compound, symmetry, system, functional, remark, result, experimental value
magnesium orthosilicate, "Fd-3m, cubic", -, PBE, -, lowest Γ-point phonon frequency excluding acoustic modes (imaginary reported as negative) 196.2 cm⁻¹; mean electronic dielectric constant ε∞ 3.040; n∞ (orientational average) 1.744; birefringence Δn (ne − no) 0.000, "Mg2SiO4 (forsterite): refractive index = 1.67 (at 589 nm, single value for birefringent crystal); Mg2SiO4 (forsterite, Pnma): size of the birefringence = 0.035 (at 589 nm, gamma minus alpha)"
TiTa, "Cmmm, orthorhombic", "+3% equibiaxial strain in (001), other strain components zero", PBEsol, -, lowest Γ-point phonon frequency excluding acoustic modes (imaginary reported as negative) -64.55 cm⁻¹, -
SnSi5C6, "P3m1, trigonal", -, GFN1-xTB (tight binding), -, lowest Γ-point phonon frequency excluding acoustic modes (imaginary reported as negative) 80.08 cm⁻¹, -
scheelite calcium tungstate, -, -, PBE, -, lowest Γ-point phonon frequency excluding acoustic modes (imaginary reported as negative) 80.45 cm⁻¹; mean electronic dielectric constant ε∞ 3.758; n∞ (orientational average) 1.939; birefringence Δn (ne − no) 0.017, "electronic permittivity = 3.65 (scheelite, in the basal plane), refractive index = 1.918 (scheelite, at 589 nm), size of the birefringence = 0.017 (scheelite, single crystal, natural gem mineral)"
Rb5PI2, "P4/mmm, tetragonal", -, PET-MAD-S 1.6 (machine-learned potential), doubtful: it relaxed to a cell whose proportions differ from the given one's by over 8%, lowest Γ-point phonon frequency excluding acoustic modes (imaginary reported as negative) -43.87 cm⁻¹, -
In3GaSe3S, "P3m1, trigonal", "+3% equibiaxial strain in (0001), other strain components zero", r2SCAN+rVV10, -, lowest Γ-point phonon frequency excluding acoustic modes (imaginary reported as negative) 16.78 cm⁻¹, -
cinnabar-type mercury selenide, -, +2.25% (0001) biaxial strain, LDA, -, lowest Γ-point phonon frequency excluding acoustic modes (imaginary reported as negative) 27.25 cm⁻¹, -
LiSnSb, "Cmc21, orthorhombic", -, PET-OMAD-S (machine-learned potential), -, lowest Γ-point phonon frequency excluding acoustic modes (imaginary reported as negative) 43.71 cm⁻¹, -
Hg5S4Se, "R3m, rhombohedral", -, Stillinger-Weber (force field), -, lowest Γ-point phonon frequency excluding acoustic modes (imaginary reported as negative) 29.60 cm⁻¹, -
wurtzite SiGe, P63mc, "+2% uniaxial strain along [1-100], other dimensions held", GFN1-xTB (tight binding), -, lowest Γ-point phonon frequency excluding acoustic modes (imaginary reported as negative) 63.89 cm⁻¹, -
PbCdI4, P3m1, +3.6% biaxial strain in the (0001) plane, PBE+D3(BJ), -, lowest Γ-point phonon frequency excluding acoustic modes (imaginary reported as negative) 16.63 cm⁻¹, -
NbSiC2, "P3m1, trigonal", -, PET-OMAD-S (machine-learned potential), -, lowest Γ-point phonon frequency excluding acoustic modes (imaginary reported as negative) 39.19 cm⁻¹, -
HfNb3O8, Pmm2, -, CHGNet 0.3.0 (machine-learned potential), -, lowest Γ-point phonon frequency excluding acoustic modes (imaginary reported as negative) -57.88 cm⁻¹, -
ScAlN2, "P4/mmm, tetragonal", "+2% equibiaxial strain in (110), other strain components zero", PBE, -, lowest Γ-point phonon frequency excluding acoustic modes (imaginary reported as negative) -107.2 cm⁻¹, -
carbon, -, "2D form, both in-plane lattice constants changed by +1.6%", PBEsol, -, lowest Γ-point phonon frequency excluding acoustic modes (imaginary reported as negative) 877.7 cm⁻¹, -
ideal beta-cristobalite silica, -, -0.5% (111) biaxial strain, PBEsol, -, lowest Γ-point phonon frequency excluding acoustic modes (imaginary reported as negative) -104.6 cm⁻¹, -